Simulation summary

compound & symmetry & method & volume [Å³ per atom] \\
\hline
GdNa2KBr6 & R3 & r2SCAN+rVV10 & 32.4 \\